According to WC, InGa2Al3P6 in P3m1 has a K0 of 83 GPa.

At the DFT-r2SCAN level, Ir₂RuWO₈ in Cmm2, no. 35 (uniaxially strained by +3% along [100]) shows an atomic volume of 11.1 Å^3/atom.

According to DFT-r2SCAN, Ag2MgCl2Br2 in Cmmm has a ΘD (elastic) of 174.6 K.

Measurements on unstrained FeCo (Pm-3m) find an ordered moment of 2.9 μB (for Fe). According to DFT-r2SCAN, B2 FeCo (+4.5% equibiaxial strain in (110)) has an average DOS within approximately ±0.2 eV of the Fermi level of 0.302 states/eV per atom, a ⟨vF⟩ of 6.965 10⁵ m/s, a spin polarisation near the Fermi level of -14.10 %, a largest on-site spin moment of 3.149 μ_B, an orbital magnetic moment of the most magnetic element of 0.046 μ_B and an elastic strain energy of 52.98 meV per atom.